Computed values

We ran LAK on r2SCAN geometries on an In atom (with a share of the trapped electrons; neighbours O at 2.13, 2.29 and 2.50 Å; nearest metal Zn at 3.02 Å; 3.78 Å from the defect) at interstitial H (charge -1; as a hydroxyl; nearest metals Zn at 2.5 Å, In at 2.7 Å, In at 2.9 Å, Zn at 3.0 Å and In at 3.4 Å) in InGaZnO₄ (amorphous, low density, 5.24 g/cm³) (remark: such values missed their lab check, which had only other elements; a learned potential made the glass; the structure isn't a minimum in HSE06; it may ionize in a larger cell; metals trap two of the electrons, and in HSE06 such forms are almost never as stable as charge +1) and found that its ¹¹⁵In quadrupolar coupling constant C_Q is -359 MHz and its η (EFG) is 0.55.